Computed values

Compound; Symmetry; System; Functional; Result; experimental value
Mo6NiRh; Pm-3; -; GGA-PBE; "lattice constant a 4.936 angstrom; ρ_calc 10.18 g/cm³; mean NN distance 2.520 angstrom; shortest Ni–neighbor distance in the first coordination shell 2.753 angstrom; maximum first-shell bond length around nickel 2.753 angstrom"; -
Mo3IrCuAl3; P3m1; -; GGA-PBEsol; "lattice constant a 4.245 angstrom; unit-cell parameter c 7.914 angstrom; ρ_calc 8.398 g/cm³; mean NN distance 2.565 angstrom; shortest Al–neighbor distance in the first coordination shell 2.491 angstrom; maximum first-shell bond length around aluminum 3.136 angstrom"; -
cubic double perovskite MoFeBa₂O₆; -; at a pressure of 4.5 GPa; GGA-PBE; "lattice constant a 8.049 angstrom; ρ_calc 6.655 g/cm³; mean NN distance 2.141 angstrom"; MoFeBa2O6 (cubic double perovskite, Fm-3m) at ambient pressure: a = 8.07 Å
monoclinic Ni₃PtGe₂Si₂; Pm; uniaxially strained by +1% along [010]; GGA-PBEsol; "lattice constant a 5.301 angstrom; unit-cell parameter b 3.477 angstrom; unit-cell parameter c 11.54 angstrom; ρ_calc 8.940 g/cm³; mean NN distance 2.330 angstrom; shortest Ge–neighbor distance in the first coordination shell 2.306 angstrom"; -